amorphous SiO2 (densified), one Kr atom
functional: r2SCAN+rVV10
remark: not checked against measurements; the glass is a bond-switching model
barrier to permeation (highest point of the easiest path through the glass, relative to the free gas, median over 5 cells): 3.07 eV
barrier to permeation with zero-point energy (highest point of the easiest path through the glass, relative to the free gas, median over 5 cells): 3.10 eV
barrier to diffusion (highest point of the easiest path through the glass, relative to the lowest site, median over 5 cells): 2.84 eV
barrier to diffusion with zero-point energy (highest point of the easiest path through the glass, relative to the lowest site, median over 5 cells): 2.85 eV

amorphous carbon-doped silicon oxide (SiCOH) with a methyl/Si molar ratio of two thirds (represented by Si27C18O45H54), one CO2 molecule, at one cell's bottleneck, centred 1.99 Å from the nearest atom of the undisturbed glass, closest contact O to H 2.29 Å
functional: rev-vdW-DF2 on r2SCAN+rVV10 geometries
remark: not checked against measurements; the glass is a bond-switching model; one of the path's saddles is unconfirmed, so the barrier may be too low; a lower path may be missing
barrier to permeation (highest point of the easiest path through the glass, relative to the free gas): 0.12 eV
barrier to diffusion (highest point of the easiest path through the glass, relative to the lowest site): 0.40 eV